DFT results

DFT-PBEsol gives AgTlMnTe2 (F222) (remark: doubtful) a CBM effective mass of 0.41 m0.
rVV10 gives C2H6S2 (P212121) (+4.5% shear strain between [100] and [010]) (remark: doubtful: the result may have an error that comes from the set-up or the analysis) a CBM effective mass of 1.51 m0.